DFT results

| Formula | Space group | Case | Method | Mean atomic volume of the crystalline phase from first-principles MD at 900 K [Å3/atom] |
|---|---|---|---|---|
| HgZnSe2 | Pna21 | temperature: 900, phases: crystal | DFT (r2SCAN) | 26.66 |